crystal	symmetry	theory	lowest Γ-point phonon frequency excluding acoustic modes (imaginary reported as negative) [1/cm]
tetragonal CuAu2Zn3	P4/mmm	DFT-HSE06	58.76